Simulation summary

layered α-AlLiO2, neutral O monovacancy (V_O), 28-atom cell, μi = μi(pure element)
functional: PBE+D3(BJ)
remark: doubtful: it includes the strain energy of another functional's geometry
E_f: 6.91 eV

ordered Sn0.5Ge0.5 (space group R-3m, no. 166), (11-20)-oriented surface, 4.4 Å film with H-terminated surfaces
functional: PBEsol
calculated direct band gap: 1.659 eV

diamond-cubic Ge (space group Fd-3m), (111) surface, 13.3 Å film, hydrogen-capped
functional: HSEsol
calculated direct band gap: 0.850 eV

TiAl2 (space group Cmmm), neutral Al vacancy (site 3 of 3), 36-atom cell
functional: PBEsol
mean outward NN displacement Δr around the defect: -0.011 Å
maximum host-atom displacement: 0.063 Å

SiGe3O8 (space group P-4m2)
functional: PBE
remark: doubtful: the cell and its end members may not have kept one structure
mixing energy relative to SiO2 and GeO2 in the Fd-3m structure: 6.527 meV/atom

ordered Hf0.5Ti0.5C (space group C2/m, no. 12)
functional: SevenNet-0 (machine-learned potential)
bulk modulus B0: 252 GPa

ordered Ga0.5Al0.5N (space group P3m1, no. 156), (11-20)-oriented surface, 4.8 Å thin film
functional: PBEsol
remark: doubtful: it includes the strain energy of another functional's geometry
surface formation energy: 2.23 J/m2

Al2SrBaAs2 (space group Pm, no. 6), neutral Al monovacancy (V_Al) (site 1 of 2), 24-atom cell, μi = μi(pure element)
functional: PBE
remark: doubtful: it includes the strain energy of another functional's geometry
E_f: -0.41 eV

In2AlP3 (space group Cc), (010) surface, 6.1 Å film
functional: LDA
remark: doubtful: it includes the strain energy of another functional's geometry
surface formation energy: 0.99 J/m2

NbZrN2 (space group P-6m2, no. 187), (11-20)-oriented surface, 7.7 Å thin film
functional: PBE
avg. NN distance rNN: 2.129 Å
slab thickness between the outermost nuclei: 6.166 Å
minimum atomic pair distance r_min: 2.021 Å

HfTiCN (space group R3m, no. 160), neutral C monovacancy (V_C), calculated in a cell of 64 atoms
functional: r2SCAN
remark: doubtful
D(E) averaged from about 0.4 eV below to about 0.4 eV above EF: 0.254 states/eV per atom

hexagonal Laves phase Mg2Ca
functional: PBE
D(E) averaged from about 0.4 eV below to about 0.4 eV above EF: 0.606 states/eV per atom